Computed values

formula, space group, theory, result
PbCdSn2Se4, Pmmm, r2SCAN meta-GGA, largest Sn–ligand distance in the first coordination shell 3.020 Å
Al7As6Sb, R3m, r2SCAN+D3(BJ)-ATM, calculated VBM–CBM gap 0.8 eV